crystal & theory & result \\
\hline
O-to-O hopping of antimony across Si⁴⁺ in glassy SiO$_{2}$ (model A, around site 53, ∠SiOSi = 132° and 145°) & hybrid DFT (HSE06) & form. energy w.r.t. the atom in c-Si 1.93 eV; reaction energy ΔE for the diffusion step 0.840 eV; migration energy 1.27 eV \\
single boron diffusion step following the Se–Si⁴⁺–O route around site 27 in model D of the Si(111)–SiO$_{2}$ boundary (substitutional Se at one O position, 148° and 131° Si–O–Si angles) & HSE06 (VASP, on relaxed structures, arrangements: 3) & form. energy w.r.t. the atom in c-Si 2.58 eV \\
Si⁰–Si²⁺–O hop of oxygen in model A of the interface between (001) silicon and SiO$_{2}$ (entry path 12, Si–Si bond length 2.33 Å, Si–O–Si bond angle 138°) & r²SCAN (VASP, relaxed, mesh: 1, repeats: 2x2x1) & form. energy w.r.t. the atom in c-Si -0.51 eV \\
Si²⁺–O–Si⁴⁺ migration pathway for S across bridge #29 (171° angle at O) at the model A Si(001)–SiO$_{2}$ interface & HSE06 (CP2K, on relaxed structures) & form. energy w.r.t. the atom in c-Si 1.39 eV; migration energy 0.66 eV \\